Calculated properties

rVV10 run on monoclinic Ni2InF8 (space group No. 12), cell parameters taken from Pd2InF8 (remark: doubtful) finished: wavenumber of the lowest-lying optical phonon at the Brillouin zone centre (negative if imaginary) = 77.63 cm^-1
PET-MAD-S 1.6 (machine-learned potential) run on rock-salt titanium carbide, ε_[001] = +1.5%, uniaxial finished: wavenumber of the lowest-lying optical phonon at the Brillouin zone centre (negative if imaginary) = 426.7 cm^-1
PBEsol run on rhombohedral lead zirconate (space group No. 160) finished: wavenumber of the lowest-lying optical phonon at the Brillouin zone centre (negative if imaginary) = 83.64 cm^-1, ⟨ε∞⟩ = 6.007, long-wavelength index of refraction (isotropic average) = 2.451, birefringence (ne − no) = -0.061 [measured: PbZrO3 (Pbam): electronic permittivity = 4.8, refractive index = 2.16 (at 589 nm, least principal value)]
PBEsol run on tetragonal Ni2Ag2SnSb (space group No. 99), cell parameters taken from Ag2Au2SnSb finished: wavenumber of the lowest-lying optical phonon at the Brillouin zone centre (negative if imaginary) = -60.75 cm^-1
PBEsol run on rhombohedral Sc2GaAl3 (space group No. 166) finished: wavenumber of the lowest-lying optical phonon at the Brillouin zone centre (negative if imaginary) = 111.4 cm^-1
r2SCAN run on tetragonal NbAs (niobium arsenide) (space group No. 109), shear strain of +3.6% between the [100] and [001] directions finished: wavenumber of the lowest-lying optical phonon at the Brillouin zone centre (negative if imaginary) = 147.8 cm^-1
r2SCAN run on In2Al2N3P (space group Cm), +1% uniaxial strain along [001] finished: wavenumber of the lowest-lying optical phonon at the Brillouin zone centre (negative if imaginary) = 91.21 cm^-1
HSE06 run on orthorhombic Rh2PtCu3 (space group No. 38) finished: wavenumber of the lowest-lying optical phonon at the Brillouin zone centre (negative if imaginary) = 89.62 cm^-1